Simulation summary

r2SCAN gives interfacial In occupying Ge or Si lattice sites in the SiO2/Si0.75Ge0.25(001) heterostructure (1.66×10¹⁴/cm²) (remark: includes band bending; an idealized interface; this method failed its lab check) a potential step from the dopant (rise of SiO2's bands against Si0.75Ge0.25's) of 0.22 eV.